First-principles data

compound & symmetry & system & method & remark & result \\
\hline
Ga2CO & P3m1 & - & GGA-PBE & - & D(E) averaged from about 0.2 eV below to about 0.2 eV above E_F 0.131 states/eV per atom; shear modulus (VRH average) 57.89 GPa; isotropic Young's modulus in the Voigt–Reuss–Hill (VRH) scheme 150.9 GPa; elastic stiffness c11 221.4 GPa; elastic stiffness c12 126.1 GPa; elastic stiffness c13 67.33 GPa \\
NiPtFeMn & R3m & - & r²SCAN & not the ground state & D(E) averaged from about 0.2 eV below to about 0.2 eV above E_F 0.559 states/eV per atom; Fermi velocity averaged over the Fermi surface 4.614 10⁵ m/s; spin polarization around the Fermi energy -42.07 %; maximum site-projected spin moment 3.557 Bohr magnetons \\
cobalt monoaluminide(10-10) slab & R-3m & 3.9 Å thick layer & GGA-PBE & - & D(E) averaged from about 0.2 eV below to about 0.2 eV above E_F 1.036 states/eV per atom; spin polarization around the Fermi energy -45.21 %; maximum site-projected spin moment 1.389 Bohr magnetons \\
rock salt hafnium(IV) carbide(001) slab & - & 4.6 Å thick layer & GGA-PBE & - & D(E) averaged from about 0.2 eV below to about 0.2 eV above E_F 0.129 states/eV per atom \\
Si3C(11-20) slab & R3m & 8.2 Å thick layer & LDA & - & D(E) averaged from about 0.2 eV below to about 0.2 eV above E_F 0.294 states/eV per atom \\
chromium diboride & - & (11-20) film, thickness ≈ 7 Å, V substituted for the outermost Cr & LDA & - & D(E) averaged from about 0.2 eV below to about 0.2 eV above E_F 0.724 states/eV per atom; maximum site-projected spin moment 0.021 Bohr magnetons \\
AuCuSb & Pmm2 & (010) surface, 6.3 Å film & LDA & - & D(E) averaged from about 0.2 eV below to about 0.2 eV above E_F 0.452 states/eV per atom \\
NbZn3 & - & (111) film, about 9 Å thick, with Ag for the outermost Zn & AM05 & - & D(E) averaged from about 0.2 eV below to about 0.2 eV above E_F 0.823 states/eV per atom \\
FeCuSrO3(010) slab & Amm2 & 7.9 Å thick layer & GGA-PBEsol & - & D(E) averaged from about 0.2 eV below to about 0.2 eV above E_F 0.384 states/eV per atom; spin polarization around the Fermi energy -98.42 %; maximum site-projected spin moment 3.024 Bohr magnetons \\
NbTa2N3(10-10) slab & P-62c & 4.5 Å thick layer & r²SCAN & - & D(E) averaged from about 0.2 eV below to about 0.2 eV above E_F 0.708 states/eV per atom \\
hcp hafnium metal(0001) slab & - & 22.7 Å thick layer & GGA-PBE & - & D(E) averaged from about 0.2 eV below to about 0.2 eV above E_F 1.010 states/eV per atom \\
MoAlB MAB phase & Cmcm & (001) surface, 6.2 Å film & LDA & - & D(E) averaged from about 0.2 eV below to about 0.2 eV above E_F 0.697 states/eV per atom \\